β polymorph of Ga2O3 (C2/m) with 9.5×10²⁰ tantalum atoms per cm³ in place of 2.5% of its gallium atoms, periodic neutral impurity centers, 6 O in the first coordination shell, pristine r2SCAN lattice vectors, non-SOC calculation by TASK on r2SCAN geometries (remark: not checked against measurements) -> theoretical band gap of the undoped host 4.059 eV